First-principles data

| compound | system | method | remark | result |
|---|---|---|---|---|
| (0001)-oriented wurtzite-phase ZnO, surface-hydroxylated to 5.6 bridging OH groups/nm² | Cl atom (in Cl3Hf; bonded to Hf) of the adsorbed product of the step O-H* + HfCl4 → O-HfCl3* + HCl, adsorbed at a surface density of 0.92 × 10¹⁴ per cm² | r2SCAN ΔSCF on r2SCAN+rVV10 geometries | not checked against measurements; the slab has an unscreened polarization field; the product may have lower forms | core-level Cl 2p3/2 binding-energy shift (relative to Cl bonded to Hf in gaseous HfCl4) -4.31 eV; initial-state part of the Cl 2p3/2 shift (relative to Cl bonded to Hf in gaseous HfCl4) -3.37 eV; final-state (screening) part of the Cl 2p3/2 shift (relative to Cl bonded to Hf in gaseous HfCl4) -0.94 eV |
| surface-hydroxylated m-ZrO₂(001) (7.5 OH_br/nm²) | Cl atom (in Cl3Hf; bonded to Hf, and to Zr of the surface; accepting an H bond from O) of the adsorbed product of the step O-H* + HfCl4 → O-HfCl3* + HCl, adsorbed at a surface density of 0.93 × 10¹⁴ per cm² | HSE06 ΔSCF on r2SCAN+rVV10 geometries | not checked against measurements; the product may have lower forms | core-level Cl 2p3/2 binding-energy shift (relative to Cl bonded to Hf in gaseous HfCl4) -2.10 eV |
| bare rutile SnO2(110) | Cl atom (in Cl3Hf; bonded to Hf) of the adsorbed product of the step HfCl4 → HfCl3* + Cl*, coverage 0.78 per nm² | HSE06 ΔSCF on r2SCAN+rVV10 geometries | not checked against measurements; the product may have lower forms | core-level Cl 2p3/2 binding-energy shift (relative to Cl bonded to Hf in gaseous HfCl4) -0.89 eV |
| clean RuAl(110) | Cl atom (bonded to Ta) of intact adsorbed TaCl5, adsorbed at a surface density of 1.00 × 10¹⁴ per cm² | RPBE ΔSCF on r2SCAN+rVV10 geometries | not checked against measurements; at best metastable, as a reacted form is lower; a charge-transfer final state, so the main line may lie higher | core-level Cl 2p3/2 binding-energy shift (relative to Cl bonded to Ta in gaseous TaCl5, 2.27 Å from its heavy neighbour, after adding the adsorbate-free surface's work function) -3.84 eV |